Within r2SCAN+rVV10, BaCaNb2O6 in Amm2, no. 38 is found to have a DOS within ~0.4 eV of EF of 0.260 states/eV per atom.
Within r2SCAN+rVV10, Si incorporated on the Al sublattice (next to 6 Al, 3 Cu and 3 Rh) in RhCu2Al2 in R3m, no. 160 (25% Si-doped) is found to have a DOS within ~0.4 eV of EF of 0.430 states/eV per atom.
Within PBE, Pt10HgPbSi2 in Pmmm (remark: doubtful) is found to have a DOS within ~0.4 eV of EF of 0.426 states/eV per atom.
rock-salt TiC in Fm-3m was studied in r2SCAN, where its DOS within ~0.4 eV of EF equals 0.134 states/eV per atom.
Sn incorporated on the Al sublattice in MgAl in R-3m, no. 166 (1 out of 16) was studied in optB88-vdW, where its DOS within ~0.4 eV of EF equals 0.430 states/eV per atom.
Mo4STe7 in Pm was studied in PBE+D3(BJ), where its DOS within ~0.4 eV of EF equals 0.361 states/eV per atom.
Within r2SCAN+D3(BJ), a neutral Te-on-Ti antisite defect in MoTiSe2Te2 in P3m1, no. 156 (24-atom supercell) is found to have a DOS within ~0.4 eV of EF of 0.283 states/eV per atom.
A neutral missing Si atom (site 2 of 3) in Ti4Si3Ge in P2/m, no. 10 (32-atom supercell) was studied in LDA, where its DOS within ~0.4 eV of EF equals 0.677 states/eV per atom.
Within r2SCAN, Pd4SiGe3 in Pm, no. 6 is found to have a DOS within ~0.4 eV of EF of 0.256 states/eV per atom.
Within r2SCAN, Ti incorporated on the Hf sublattice in HfZrC2 in R-3m, no. 166 (1 out of 7) is found to have a DOS within ~0.4 eV of EF of 0.140 states/eV per atom.
Si incorporated on the P sublattice in CaCuP in P63/mmc, no. 194 (1 out of 8) was studied in r2SCAN, where its DOS within ~0.4 eV of EF equals 0.133 states/eV per atom.
Within PBE, Se incorporated on the C sublattice in Hf4C3N in Pm-3m, no. 221 (1 out of 12) is found to have a DOS within ~0.4 eV of EF of 0.190 states/eV per atom.
Within PBEsol, a neutral H interstitial in Nb2CuAl in Pmmm, no. 47 (32-atom supercell) is found to have a DOS within ~0.4 eV of EF of 0.595 states/eV per atom.
Within r2SCAN, CuSnO2 in P4/nmm, no. 129 is found to have a DOS within ~0.4 eV of EF of 0.281 states/eV per atom.
Within PBE, O substituting for N (site 4 of 4) in Ta3Nb3C2N4 in Pm (25% O) is found to have a DOS within ~0.4 eV of EF of 0.139 states/eV per atom.
Within GFN1-xTB (tight binding), N incorporated on the S sublattice (next to 2 Nb and 1 Ti) in TiNbS4 in Cmmm, no. 65 (1 out of 16) (remark: doubtful: it relaxed to a cell whose proportions differ from the given one's by over 8%) is found to have a DOS within ~0.4 eV of EF of 0.789 states/eV per atom.
In incorporated on the Ga sublattice in SrGaAl2Si in P-3m1, no. 164 (1 out of 8) was studied in r2SCAN, where its DOS within ~0.4 eV of EF equals 0.288 states/eV per atom.
A neutral missing Zr atom in Hf9Zr in P-6m2, no. 187 (40-atom supercell) was studied in PBEsol, where its DOS within ~0.4 eV of EF equals 0.929 states/eV per atom.
Hf3WO8 in P1, no. 1 was studied in revTPSS (remark: doubtful), where its DOS within ~0.4 eV of EF equals 0.406 states/eV per atom.
A neutral Ta-on-Mo antisite defect in TaMoS4 in P-6m2, no. 187 (24-atom supercell) was studied in PBEsol (remark: doubtful), where its DOS within ~0.4 eV of EF equals 0.447 states/eV per atom.
Within PBE, a neutral Ga vacancy in GaAlNP in Pmm2 (32-atom cell) (remark: doubtful) is found to have a DOS within ~0.4 eV of EF of 0.159 states/eV per atom.
Within GFN1-xTB (tight binding), Si7C in P-43m, no. 215 is found to have a DOS within ~0.4 eV of EF of 0.271 states/eV per atom.
Hf6Al2CN in C2/m, no. 12 was studied in PBEsol, where its DOS within ~0.4 eV of EF equals 0.531 states/eV per atom, its Hill-averaged shear modulus GH equals 103.6 GPa, its modulus of elasticity (Hill average) equals 254.2 GPa, its max. Γ phonon freq. (computed cell) equals 614.1 cm⁻¹, its E_mix (ref. Hf3AlN and Hf3AlC, both Cmcm) equals -0.953 meV per atom and its polycrystalline Poisson's ratio ν (Hill average) equals 0.227.
Within MS2, MoSi2C3 in P3m1, no. 156 is found to have a DOS within ~0.4 eV of EF of 0.267 states/eV per atom.
Within PBE, Ta2Ag in Cmmm, no. 65 is found to have a DOS within ~0.4 eV of EF of 0.925 states/eV per atom.
F incorporated on the O sublattice in HfTiNO in R3m, no. 160 (14.3% F-doped) was studied in PBEsol, where its DOS within ~0.4 eV of EF equals 0.438 states/eV per atom.
F incorporated on the H sublattice in MoH in P42/mmc, no. 131 (25% F-doped) was studied in PBE, where its DOS within ~0.4 eV of EF equals 0.511 states/eV per atom.
Within r2SCAN, Ga incorporated on the Si sublattice in Zr2SiGe in Pmn21, no. 31 (25% Ga-doped) is found to have a DOS within ~0.4 eV of EF of 0.327 states/eV per atom.
Within r2SCAN, Ga substituting for Pt (next to 6 Cu and 6 Pt) in IrPt2Cu3 in P3m1 (12.5% Ga) is found to have a DOS within ~0.4 eV of EF of 0.640 states/eV per atom, a DOS spin polarization near EF of -9.71 % and a largest atomic spin magnetic moment of 0.572 μB.
Ta incorporated on the Nb sublattice (site 4 of 4) in Nb4Se7Te in P3m1, no. 156 (1 out of 12) was studied in PBE (remark: doubtful), where its DOS within ~0.4 eV of EF equals 0.727 states/eV per atom.
Within LDA, the SrPtAs(11-20) surface in P63/mmc, no. 194 (thickness t = 8.4 Å) is found to have a DOS within ~0.4 eV of EF of 0.684 states/eV per atom.
Within PBEsol, ZrTiH4 in C2/m, no. 12 is found to have a DOS within ~0.4 eV of EF of 0.335 states/eV per atom.